Task: estimate the GGA-PBEsol result for Pb substituting for Al in LuAl3 (space group P63/mmc) (1 in 18).
Answer: energy of substitution 1.03 eV

Q: What does SevenNet-l3i5 (machine-learned potential) give for H_O in cuprite Cu2O (substitution level 1/8)?
A: The energy of substitution is 2.50 eV.